Simulation summary

LaYN₂ in P4/mmm, #123; AM05; energy relative to the composition-weighted average of LaN and YN in their Fm-3m forms 84.63 meV/atom